First-principles data

When HfRuGe [P-6m2] (keeping the NbRuGe lattice) is calculated with r²SCAN, the average nearest-neighbour interatomic distance is 2.599 Å and the average Hf-site bond length (14 nearest neighbors) is 2.872 Å.
We ran rev-vdW-DF2 on SnMoS4 [Pmma] (+1.6% isotropic strain within the (010) plane) and found that its average volume per atom is 20.5 Å³ per atom.
When Ag6Cu [R-3] is calculated with MACE-MPA-0 (machine-learned potential), the G_H is 24.56 GPa, the Young's modulus (Voigt–Reuss–Hill average) is 67.32 GPa, the elastic constant C11 is 131.5 GPa, the elastic constant C12 is 69.77 GPa, the elastic constant C13 is 59.23 GPa and the elastic constant C33 is 141.7 GPa.
We ran MACE-MPA-0 (machine-learned potential) on Co2Cu7 [P-31m] and found that its lowest zone-center optical phonon frequency (negative if imaginary) is 94.52 cm⁻¹.
We ran HSEsol on Ba5In [P4/mmm] and found that its D(E) averaged from about 0.2 eV below to about 0.2 eV above E_F is 1.006 states/eV per atom.
We ran rev-vdW-DF2 on YScAu2Ge2 [P3m1] (remark: doubtful: the average over energy may be far from the value at the Fermi level itself, and can even change the other way) and found that its D(E) averaged from about 0.2 eV below to about 0.2 eV above E_F is 0.293 states/eV per atom.
We ran PBEsol on inverse spinel Mg2TiO4 [Imma] (+3% isotropic strain within the (010) plane) and found that its computed electronic band gap is 2.35 eV.
We ran PBEsol+D3 on InGaAs2 [P3m1] (+0.8% isotropic strain within the (10-10) plane) and found that its computed electronic band gap is 0.00 eV. Measurements on Ga0.5In0.5As (alloy, F-43m) find a band gap of 0.72 eV (polycrystal, 300 K, direct, n = 5e16 to 2.5e18 cm-3, photoconductivity).
We ran TPSSh on Mg2PbZnTe4 [Pm] (+0.5% strain applied along the [100] axis) and found that its computed lowest direct bandgap is 2.064 eV and its median optical transition energy is 4.674 eV.
When Mn2HfZr2S8 [C2/m] is calculated with r²SCAN, the average volume per atom is 21.6 Å³ per atom.
When Ti2GaN [R-3m] is calculated with optB88-vdW, the D(E) averaged from about 0.2 eV below to about 0.2 eV above E_F is 0.461 states/eV per atom and the average Fermi velocity is 2.959 10⁵ m/s.
We ran PET-OMat-S (machine-learned potential) on Ni5GeAs [P4/mmm] and found that its average volume per atom is 12.2 Å³ per atom.
When YTi2Co3 [P4/mmm] (keeping the YHf2Co3 lattice) is calculated with PBEsol+DMFT, the maximum dynamically screened moment of a d shell in the paramagnetic state is 0.457 μ_B, the maximum short-time (τ = 0) d-shell moment is 1.624 μ_B and the mass enhancement m*/m is 1.616.
We ran PBEsol on CdAl2O4 [R3m] (remark: doubtful: the cell is unstable against strain in DFT) and found that its G_H is 61.34 GPa, its Young's modulus (Voigt–Reuss–Hill average) is 165.3 GPa, its elastic constant C11 is 283.2 GPa, its elastic constant C12 is 130.0 GPa, its elastic constant C13 is 119.1 GPa and its elastic constant C33 is 326.5 GPa.
When Co5Mn2 [C2/m] (keeping the Co5Pd2 lattice) is calculated with r²SCAN, the D(E) averaged from about 0.2 eV below to about 0.2 eV above E_F is 0.741 states/eV per atom, the spin polarization near the Fermi level is -58.95 % and the largest on-site spin moment is 3.583 μ_B.
When Ba2Pt2Pd2Sb3 [I-4m2] is calculated with PBEsol, the compression modulus is 86 GPa.